Calculated properties

Task: estimate the HSE06 result for a substitutional Bi dopant in trigonal tellurium.
Answer: distance from the Bi atom to its nearest neighbour, Te (charge -1) 2.94 Å and displacement of the Bi atom from the lattice site (charge -1) 0.20 Å